Relaxed structures from a DFT study of interstitial H near the interface of Al2SiO5 on GaN(0001)

They can include metastable forms and reference structures, such as a clean host or a free molecule. Learned potentials proposed many of the starting structures, and made any amorphous part.

A periodic cell (Al60Ga150H9N150O152Si30, charge +1), relaxed in HSE06:
551
Lattice="11.037 11.47 0 -11.92 11.47 0 0.5053 -0.5656 23.5528" pbc="T T T"
N -4.226 8.574 0.045
N 7.255 8.637 -0.002
N -10.459 10.14 0.04
N -8.319 12.392 0.041
N 3.146 12.405 0.049
N -3.822 17.009 0.022
N 0.478 1.664 0.061
N 2.684 3.949 0.075
N -3.394 5.542 0.087
N -1.181 7.835 0.071
N 1.001 10.135 0.061
N -2.084 10.863 0.086
N 9.394 10.88 0.074
N 0.033 13.137 0.07
N 2.263 15.438 0.103
N -1.625 19.323 0.068
N 4.954 6.293 0.455
Ga -7.824 7.542 0.531
Ga 3.566 7.592 0.501
Ga -3.441 12.193 0.497
Ga 8.025 12.201 0.491
Ga -6.514 12.936 0.491
Ga 4.947 12.966 0.508
Ga -4.347 15.194 0.53
Ga -5.133 18.328 0.537
Ga -0.785 3.002 0.648
Ga 1.427 5.293 0.642
Ga -1.601 5.999 0.63
Ga -4.775 6.81 0.639
Ga -5.596 9.826 0.557
Ga 5.866 9.847 0.573
Ga -8.638 10.556 0.596
Ga 2.809 10.585 0.632
Ga 7.139 15.197 0.553
Ga -7.44 15.899 0.559
Ga 4.077 15.983 0.592
Ga 0.994 16.776 0.646
Ga -2.028 17.48 0.621
Ga 0.583 8.334 0.681
Ga -2.535 9.074 0.725
Ga -11.795 11.379 0.716
Ga -0.328 11.385 0.73
Ga -9.671 13.648 0.702
Ga 1.803 13.673 0.706
Ga -1.227 14.474 0.655
Ga 0.16 19.809 0.662
Ga -2.969 20.566 0.718
Ga 4.959 6.302 2.416
N -3.874 3.737 2.52
N -7.852 7.566 2.529
N -5.617 9.876 2.523
N 5.853 9.877 2.535
N -3.439 12.162 2.48
N 8.033 12.159 2.475
N -6.508 12.909 2.478
N 4.96 12.914 2.487
N -4.32 15.217 2.506
N -0.782 2.98 2.593
N 1.438 5.297 2.593
N -1.646 6.037 2.581
N -4.749 6.804 2.591
N 3.566 7.618 2.552
N 0.561 8.333 2.608
N -2.526 9.099 2.64
N -8.708 10.617 2.556
N 2.76 10.629 2.58
N -11.815 11.379 2.632
N -0.34 11.381 2.645
N -9.623 13.661 2.624
N 1.853 13.668 2.627
N -1.226 14.453 2.598
N -7.422 15.911 2.572
N 4.076 15.968 2.56
N 0.995 16.77 2.591
N -2.086 17.51 2.571
N -5.119 18.304 2.556
N 0.127 19.807 2.592
N -2.967 20.577 2.633
Ga -2.562 2.467 3.176
Ga 2.75 3.993 3.225
Ga -0.33 4.765 3.223
Ga -3.428 5.521 3.191
Ga -6.528 6.29 3.176
Ga -1.206 7.816 3.244
Ga -4.316 8.589 3.209
Ga 7.168 8.598 3.219
Ga -7.385 9.341 3.178
Ga 4.084 9.353 3.207
Ga -10.464 10.118 3.238
Ga -2.123 10.897 3.229
Ga 9.359 10.902 3.222
Ga -5.193 11.651 3.169
Ga 6.281 11.659 3.175
Ga -8.263 12.394 3.198
Ga 3.207 12.406 3.212
Ga -3.007 13.942 3.174
Ga -6.075 14.691 3.177
Ga 5.399 14.699 3.169
Ga 2.316 15.472 3.203
Ga -0.768 16.24 3.218
Ga -3.865 16.994 3.191
Ga 1.454 18.539 3.234
Ga -1.64 19.291 3.231
Ga 0.533 1.699 3.252
Ga 1.88 7.063 3.265
Ga 1.005 10.117 3.253
Ga 0.09 13.174 3.259
H 4.904 6.289 4.383
N -2.551 2.463 5.131
N -3.427 5.523 5.146
N -6.528 6.291 5.134
N -7.399 9.352 5.141
N -5.192 11.649 5.13
N 6.282 11.65 5.136
N -2.995 13.937 5.131
N -6.08 14.697 5.138
N 5.397 14.699 5.126
N -3.868 16.995 5.15
N 0.539 1.695 5.196
N 2.743 3.987 5.179
N -0.329 4.76 5.167
N 1.868 7.063 5.207
N -1.211 7.829 5.187
N -4.317 8.592 5.159
N 7.161 8.596 5.17
N 4.075 9.356 5.168
N -10.484 10.123 5.184
N 0.992 10.121 5.198
N -2.111 10.891 5.174
N 9.368 10.893 5.168
N -8.282 12.402 5.158
N 3.194 12.406 5.166
N 0.099 13.167 5.201
N 2.307 15.462 5.159
N -0.771 16.231 5.162
N 1.434 18.536 5.178
N -1.649 19.301 5.177
N 4.947 6.29 5.388
Ga 0.099 -0.091 5.829
Ga 2.309 2.199 5.818
Ga -0.79 2.976 5.79
Ga -3.877 3.735 5.768
Ga 4.501 4.448 5.837
Ga 1.43 5.27 5.818
Ga -1.66 6.036 5.783
Ga -4.767 6.8 5.771
Ga 6.767 6.816 5.825
Ga -7.829 7.57 5.797
Ga 0.547 8.346 5.843
Ga -2.554 9.101 5.801
Ga 8.935 9.106 5.8
Ga -5.643 9.864 5.791
Ga 5.835 9.871 5.808
Ga -8.716 10.617 5.819
Ga 2.754 10.631 5.835
Ga -0.345 11.383 5.836
Ga -3.434 12.161 5.795
Ga 8.045 12.161 5.796
Ga -6.519 12.913 5.783
Ga 4.956 12.927 5.784
Ga 1.871 13.684 5.816
Ga -1.231 14.449 5.789
Ga -4.316 15.206 5.779
Ga 4.074 15.981 5.773
Ga 0.997 16.745 5.795
Ga -2.091 17.508 5.781
Ga 0.12 19.814 5.825
Ga 3.6 7.614 5.87
N -0.784 2.976 7.739
N -3.878 3.732 7.72
N -1.649 6.039 7.723
N -4.774 6.8 7.721
N -7.832 7.567 7.741
N -5.652 9.869 7.744
N -3.425 12.16 7.744
N 8.054 12.158 7.744
N -6.535 12.929 7.73
N 4.941 12.932 7.73
N -1.224 14.448 7.738
N -4.319 15.205 7.729
N 4.063 15.982 7.724
N 0.995 16.748 7.74
N -2.088 17.51 7.722
N 0.088 -0.096 7.792
N 2.303 2.201 7.784
N 4.5 4.5 7.769
N 1.433 5.276 7.76
N 6.714 6.802 7.757
N 3.633 7.573 7.793
N 0.563 8.36 7.792
N -2.551 9.096 7.753
N 8.931 9.096 7.752
N 5.825 9.869 7.758
N -8.729 10.615 7.784
N 2.745 10.619 7.797
N -0.353 11.376 7.798
N 1.863 13.676 7.782
N 0.126 19.829 7.776
Ga -3.43 5.533 8.307
Ga -3.861 17 8.326
Ga 0.52 1.695 8.393
Ga -2.545 2.474 8.374
Ga 2.742 3.999 8.41
Ga -0.333 4.758 8.362
Ga -6.535 6.282 8.397
Ga 4.943 6.282 8.42
Ga 1.874 7.06 8.417
Ga -1.211 7.825 8.37
Ga -4.326 8.582 8.368
Ga 7.159 8.589 8.382
Ga -7.406 9.329 8.429
Ga -2.131 10.87 8.424
Ga 9.349 10.871 8.423
Ga -5.202 11.662 8.351
Ga 6.275 11.669 8.353
Ga -8.278 12.391 8.409
Ga 3.198 12.398 8.414
Ga 0.082 13.168 8.393
Ga -2.982 13.943 8.376
Ga -6.091 14.708 8.379
Ga 5.38 14.719 8.362
Ga 2.312 15.477 8.389
Ga -0.765 16.23 8.355
Ga 1.449 18.531 8.384
Ga -1.644 19.296 8.364
Ga 4.067 9.34 8.453
Ga -10.488 10.138 8.467
Ga 0.986 10.14 8.482
N -3.41 5.545 10.231
N -3.846 17.016 10.246
N -2.534 2.491 10.334
N -0.319 4.753 10.309
N 1.883 7.056 10.343
N -1.178 7.81 10.305
N -4.339 8.572 10.312
N 7.143 8.57 10.316
N -5.21 11.694 10.274
N 6.266 11.697 10.276
N -2.971 13.961 10.334
N -6.104 14.731 10.318
N 5.37 14.735 10.308
N -0.753 16.225 10.304
N 1.452 18.527 10.316
N -1.613 19.283 10.301
N 0.499 1.692 10.356
N 2.73 4.004 10.37
N 4.936 6.261 10.372
N -7.408 9.302 10.384
N 4.066 9.303 10.398
N -2.172 10.861 10.398
N 9.305 10.86 10.399
N -8.282 12.389 10.375
N 3.195 12.389 10.381
N 0.061 13.162 10.356
N 2.296 15.475 10.355
N 4.494 17.729 10.354
N -10.504 10.171 10.48
N 0.973 10.169 10.496
Ga -2.087 17.509 10.85
Ga 2.283 2.201 10.884
Ga -3.885 3.792 10.853
Ga -1.656 6.037 10.851
Ga -4.764 6.776 10.882
Ga 6.717 6.777 10.896
Ga -5.637 9.887 10.917
Ga 5.842 9.885 10.905
Ga -6.518 12.934 10.94
Ga 4.959 12.939 10.94
Ga 1.843 13.677 10.886
Ga -4.321 15.261 10.857
Ga 0.991 16.773 10.948
Ga 0.14 19.794 10.942
Ga -0.784 3.005 10.973
Ga 4.495 4.504 11.035
Ga 1.421 5.298 10.965
Ga 0.569 8.324 10.961
Ga -2.569 9.023 11.002
Ga 8.912 9.022 11.003
Ga -0.441 11.409 11.047
Ga 11.039 11.406 11.04
Ga -3.48 12.186 10.96
Ga 7.995 12.187 10.962
Ga -1.219 14.476 10.971
Ga 4.054 15.977 11.036
Ga -7.843 7.522 11.105
Ga 3.63 7.524 11.118
Ga -8.67 10.596 11.1
Ga 2.808 10.6 11.118
H -2.425 8.698 12.493
H -2.88 20.146 12.49
O 5.995 10.325 12.618
O -5.494 10.358 12.632
O 2.228 2.083 12.745
O -3.914 3.825 12.7
O -1.7 5.669 12.694
O -4.64 6.402 12.666
O 1.787 13.554 12.747
O -4.353 15.298 12.702
O -2.127 17.137 12.692
O -5.081 17.875 12.682
O 0.919 8.183 12.781
O -3.579 12.552 12.828
O 7.896 12.554 12.832
O -6.47 13.293 12.798
O 5.007 13.29 12.801
O 0.74 16.933 12.845
O 0.519 19.661 12.755
O -0.405 0.377 12.89
O -0.381 3.158 12.879
O 4.15 4.163 12.898
O 1.156 5.461 12.857
O 3.533 7.082 12.892
O -8.203 10.493 12.874
O 3.278 10.479 12.889
O -0.849 11.844 12.899
O -0.813 14.627 12.874
O 3.71 15.631 12.903
O 3.116 18.55 12.882
Al -4.81 13.732 13.408
Al 6.663 13.731 13.418
Al 0.605 1.775 13.501
Al -0.359 4.83 13.487
Al -3.297 5.428 13.497
Al 0.166 13.241 13.51
Al -0.775 16.301 13.468
Al -3.727 16.903 13.492
Al -8.06 13.72 13.589
Al 3.417 13.713 13.599
Al 2.109 6.676 13.775
Al 1.703 18.132 13.779
Al -2.429 11.652 13.888
Al 9.056 11.653 13.879
O -3.354 10.089 14.018
O 8.131 10.096 14.018
Si -5.037 10.069 14.111
Si 6.446 10.074 14.101
Si 0.526 8.831 14.211
Si 0.104 20.295 14.182
Al -5.134 7.038 14.264
Al 6.363 7.043 14.289
Si 4.253 4.78 14.418
O -10.155 10.213 14.443
O 1.318 10.212 14.449
Si -8.63 10.824 14.369
Si 2.85 10.816 14.385
Si 3.826 16.238 14.43
O -1.004 8.897 14.537
O -1.43 20.37 14.468
O -3.362 7.035 14.606
O -5.552 8.636 14.614
O 5.954 8.646 14.644
O -3.782 18.509 14.602
O -8.464 12.391 14.663
O 3.001 12.385 14.668
O 5.522 5.621 14.832
Al 8.834 8.637 14.843
O 5.109 17.07 14.828
O -2.729 4.484 14.87
Al -2.672 8.633 14.87
O -3.194 15.953 14.871
O 2.909 5.502 15.06
O 1.134 7.547 15.096
O -4.802 13.814 15.083
O 6.678 13.872 15.091
O -7.842 14.737 15.114
O 3.648 14.729 15.124
O 2.499 16.98 15.081
O 0.7 19.009 15.075
O 0.769 1.694 15.172
O -5.437 11.149 15.213
O 6.022 11.191 15.15
O 0.317 13.161 15.182
O -0.732 16.704 15.241
O -0.296 5.247 15.265
O -2.222 12.207 15.473
O 9.28 12.207 15.464
O -7.949 10.292 15.823
O 3.54 10.286 15.834
Si -1.723 4.757 16.023
Si -2.159 16.212 15.999
Al 0.077 6.761 16.444
O -2.968 9.198 16.441
O 8.641 9.208 16.43
Al -0.345 18.208 16.427
Al 1.031 0.8 16.557
Al -6.366 11.124 16.648
Al 5.155 11.106 16.633
Al 0.607 12.276 16.569
Si -5.251 13.88 16.57
Si 6.221 13.906 16.579
Al 3.163 13.848 16.71
Al -8.34 13.853 16.688
O -1.392 3.363 16.842
O -6.637 12.988 16.841
O 4.859 12.984 16.828
O -1.825 14.823 16.808
O 1.739 3.488 16.908
Al 2.726 5.024 16.887
O -10.742 10.556 16.88
O 0.756 10.564 16.885
O 1.322 14.962 16.903
Al 2.327 16.487 16.943
O -2.211 17.567 16.93
O -1.79 6.111 16.953
Al -2.449 12.814 17.02
Al 9.036 12.826 17.001
O 6.126 15.347 17.241
O -5.347 15.351 17.166
O -9.26 12.432 17.282
O 2.232 12.437 17.298
O 1.455 6.17 17.409
O -0.322 8.145 17.438
Al -8.871 10.616 17.359
Al 2.65 10.636 17.387
O 1.021 17.636 17.407
O -0.777 19.591 17.413
O 3.892 6.66 17.531
O 7.334 13.09 17.537
O 6.758 6.816 17.553
O -4.159 13.101 17.569
Al -0.216 14.704 17.637
Al 0.216 3.226 17.668
O 3.949 3.885 17.699
O 6.542 10.161 17.735
O 3.437 18.005 17.663
O -4.781 6.757 17.782
Si 8.14 9.704 17.824
O 3.528 15.305 17.751
O -0.189 1.38 17.867
Si -3.339 9.689 17.878
O -4.946 10.148 17.902
O -0.62 12.859 17.868
Si 0.391 9.425 17.994
Si -0.066 20.865 17.976
Al -3.05 6.723 18.236
O 2.026 9.053 18.197
O -7.313 10.759 18.189
O 4.209 10.808 18.199
O -2.532 11.168 18.21
O 8.921 11.185 18.233
Al -3.466 18.223 18.161
O 1.569 20.496 18.169
Si 5.342 6.974 18.271
Al 2.438 7.322 18.393
Al 1.978 18.765 18.439
Si -6.193 6.8 18.521
Al -6.416 15.538 18.497
Al 5.068 15.484 18.608
O -3.017 8.42 18.845
O 8.407 8.441 18.825
O -0.159 4.092 19.123
O 5.023 8.309 19.123
Al -6.167 9.874 19.147
O -0.585 15.637 19.052
Al 5.451 10.066 19.186
O -0.222 10.217 19.225
Al 10.307 11.61 19.248
O -0.685 21.65 19.207
O -2.637 5.302 19.269
O 5.393 5.654 19.325
O -6.63 8.187 19.268
Al -1.177 11.633 19.253
O -3.092 16.813 19.263
Al 7.099 13.193 19.392
Al -4.342 13.36 19.442
O -2.69 14.064 19.394
O -2.316 2.544 19.478
O -5.764 14.382 19.642
Si -2.105 15.608 19.612
O 4.888 16.986 19.564
Si -1.699 4.087 19.652
O 5.749 14.258 19.662
O 2.192 6.921 20.007
O 6.63 11.548 19.959
O 1.658 18.441 20.058
O -4.497 11.782 20.212
O -0.788 0.9 20.895
O -6.011 10.015 20.945
O -1.223 12.405 20.898
Al 5.609 6.011 21.05
O 5.354 10.001 21.055
O -1.716 15.326 21.24
O 1.413 2.569 21.313
O -1.317 3.827 21.28
O 2.373 4.709 21.314
O -2.05 7.224 21.316
O -5.112 7.469 21.326
O 6.368 7.539 21.307
O 8.051 9.888 21.326
O -10.172 11.105 21.303
O 1.308 11.098 21.331
O -4.193 13.89 21.339
O 0.993 14.046 21.332
O 1.91 16.197 21.326
O -2.49 18.797 21.297
O 2.916 9.024 21.381
O -8.492 9.111 21.352
O -3.374 9.769 21.374
O 7.227 13.425 21.354
O -7.336 13.945 21.422
O 4.175 14.07 21.439
Al -2.033 2.151 21.521
Al -5.818 5.856 21.524
O 0.4 6.051 21.477
Si 2.394 6.341 21.489
Al -6.836 8.443 21.534
O 0.245 8.642 21.462
Si -4.613 10.772 21.462
Si 6.748 10.808 21.468
Al -2.451 13.676 21.526
Si 5.805 14.391 21.525
Si -5.758 14.464 21.532
O 6.255 15.935 21.508
O -0.099 17.514 21.497
Si 1.979 17.827 21.506
O 3.615 18.163 21.531
O -0.156 20.116 21.459
Al 0.49 4.222 21.595
O 4.075 6.688 21.581
Al 7.964 8.171 21.647
Al 4.587 8.485 21.621
Al 0.062 15.714 21.614
O -5.647 16.064 21.643
Al -3.519 8.067 21.698
Al 0.829 0.99 21.759
Al 3.058 3.168 21.785
Si -9.919 9.607 21.818
Si 1.518 9.596 21.842
Al 0.394 12.47 21.765
Al 2.624 14.674 21.813
Si -0.57 7.303 21.875
Si -1.009 18.8 21.868
H -2.927 4.995 22.622
H -1.583 10.216 22.622
H 9.904 10.24 22.61
H -7.863 11.847 22.576
H 3.596 11.839 22.584
H -3.29 16.446 22.557
N -4.708 11.109 23.238
N 6.733 11.124 23.248
N -2 1.936 23.423
N 2.304 6.525 23.37
N -2.442 13.405 23.421
N -5.611 14.141 23.418
N 5.883 14.156 23.428
N 1.887 18 23.383
N 0.224 4.175 23.523
N -5.994 5.711 23.538
N -6.817 8.751 23.482
N 4.632 8.774 23.521
N -0.214 15.645 23.534
